When Y₃Co₂Ge₇ (Cmmm) is calculated with r2SCAN, the interband ε2 (3 eV) is 17 and the interband ε2 (5 eV) is 10.
We ran r2SCAN on Sr₂AlSi₃ (Imm2) and found that its interband ε2 (3 eV) is 10 and its interband ε2 (5 eV) is 7.1.
We ran r2SCAN on YScRuPt (P4mm) and found that its interband ε2 (3 eV) is 11 and its interband ε2 (5 eV) is 10.
We ran r2SCAN on TiRhIr6 (Fm-3m) and found that its interband ε2 (3 eV) is 23 and its interband ε2 (5 eV) is 8.1.